1. 3C-carborundum in F-43m, Mn-on-C substitution, net charge +1, 2 unpaired e⁻, Mn relaxes off-site to a V-Mn_i-like complex, 1E20 defects/cc, no scattering by free electrons or holes: HSE06 (partly with r²SCAN force constants) + T-matrix and Boltzmann transport (remark: the same calculation in r2SCAN missed its lab check on dopants that give free carriers; the defect's scattering is probably a little low; leaves out scattering by the defect's spin or reorientation; may not be converged in the phonon mesh; from a small supercell, whose images affect the defect strongly) lattice thermal conductivity κ<sub>L</sub> at 300 K including only the force-constant perturbation of the defect 230 W/m·K
2. C in Fd-3m, interstitial Zn, charge -1, 1 unpaired electron, no free-carrier scattering: r²SCAN + T-matrix and Boltzmann transport (remark: this method missed its lab check on dopants that give free carriers; leaves out scattering by the defect's spin or reorientation; rough, as it's largely extrapolated to long waves) κ<sub>L</sub> at 300 K with 1 × 10²¹ defects/cm³ 137 W/m·K
3. IGZO (ZnInGaO<sub>4</sub>) in R3m, P-on-Zn substitution, ordered structure, charge state +3, phonon-carrier scattering neglected, defect concentration 1×10²⁰ cm⁻³, directionally averaged: r²SCAN + T-matrix and Boltzmann transport (remark: this method missed its lab check on dopants that give free carriers; the defect's scattering is probably a little low; the real, disordered material conducts heat much less well) lattice thermal conductivity κ<sub>L</sub> at 300 K including only the force-constant perturbation of the defect 16.5 W/m·K
4. c-boron monophosphide, interstitial Si, charge state +2, free-carrier scattering neglected, defect concentration 1 × 10²⁰ cm⁻³: PBEsol (partly with r²SCAN force constants) + T-matrix and Boltzmann transport (remark: the same calculation in r2SCAN missed its lab check on dopants that give free carriers; from a small supercell, whose images affect the defect strongly; the force constants are rough) lattice thermal conductivity at 300 K with defect scattering from force-constant changes only (defect mass neglected) 231 W/m·K
5. indium mononitride (InN), Sb-on-In substitution, defects of charge +2, no scattering by free electrons or holes, mean over crystal directions: r²SCAN + T-matrix and Boltzmann transport (remark: this method missed its lab check on dopants that give free carriers; the defect's scattering is probably a little low) k<sub>L</sub> (300 K, defect conc. 1e17 cm⁻³) 118 W/m·K, phonon thermal conductivity at 300 K and a defect density of 1 × 10¹⁸ cm⁻³ 117 W/m·K, phonon thermal conductivity at 300 K and a defect density of 1 × 10¹⁹ cm⁻³ 110 W/m·K, phonon thermal conductivity at 300 K and a defect density of 1 × 10²⁰ cm⁻³ 79.2 W/m·K, κ<sub>L</sub> at 300 K with 1 × 10²¹ defects/cm³ 36.0 W/m·K
6. cubic BAs in F-43m, Sb on As's site, neutral: r²SCAN + T-matrix and Boltzmann transport (remark: this method missed its lab check) k<sub>L</sub> (300 K, defect conc. 1e17 cm⁻³) 1440 W/m·K, phonon thermal conductivity at 300 K and a defect density of 1 × 10¹⁸ cm⁻³ 1300 W/m·K, phonon thermal conductivity at 300 K and a defect density of 1 × 10¹⁹ cm⁻³ 737 W/m·K, phonon thermal conductivity at 300 K and a defect density of 1 × 10²⁰ cm⁻³ 224 W/m·K, κ<sub>L</sub> at 300 K with 1 × 10²¹ defects/cm³ 78.8 W/m·K
7. beta-trisilicon tetranitride, interstitial H, charge state -1, free-carrier scattering neglected, defect concentration 1 × 10²⁰ cm⁻³: PBEsol (partly with r²SCAN force constants) + T-matrix and Boltzmann transport (remark: the same calculation in r2SCAN missed its lab check on dopants that give free carriers; the defect's scattering is probably a little low; this method makes the pure crystal's conductivity far too high) phonon thermal conductivity normal to the c-axis at 300 K 83.6 W/m·K, lattice thermal conductivity along the c axis at 300 K 169 W/m·K
8. gallium mononitride (GaN), interstitial Li, defects of charge +1, no scattering by free electrons or holes, mean over crystal directions: HSE06 (partly with r²SCAN force constants) + T-matrix and Boltzmann transport (remark: the same calculation in r2SCAN missed its lab check on dopants that give free carriers; the defect's scattering is probably a little low) k<sub>L</sub> (300 K, defect conc. 1e17 cm⁻³) 238 W/m·K, phonon thermal conductivity at 300 K and a defect density of 1 × 10¹⁸ cm⁻³ 237 W/m·K, phonon thermal conductivity at 300 K and a defect density of 1 × 10¹⁹ cm⁻³ 222 W/m·K, phonon thermal conductivity at 300 K and a defect density of 1 × 10²⁰ cm⁻³ 163 W/m·K, κ<sub>L</sub> at 300 K with 1 × 10²¹ defects/cm³ 86.8 W/m·K